1. Er-substituted m-phase ZrO2 (P21/c) with an Er cation fraction of 6.25% and a compensating O-vacancy fraction of 1.56%, in-plane lattice fixed to the polar phase's (111) plane at +2% biaxial strain, most stable orientation of this phase, one Zr30Er2O63 special quasirandom structure: PBEsol (remark: not checked against measurements) ΔE relative to the polar Pca2_1 film -9.0 meV per formula unit
2. amorphous 2:1:3 indium-gallium-zinc oxide, O atom (bonded to 3 In and 1 Zn; 2.90 Å from the defect) at interstitial H (charge -1; as H on metal; nearest metals Zn at 1.7 Å, Zn at 1.9 Å, Zn at 2.5 Å, Zn at 2.8 Å and Zn at 3.1 Å): HSE06 on r²SCAN geometries (remark: such values missed their lab check; a learned potential made the glass; usually not the lowest form at this charge; includes a lasting rearrangement of the glass) ¹⁷O quadrupolar coupling constant C_Q -2.12 MHz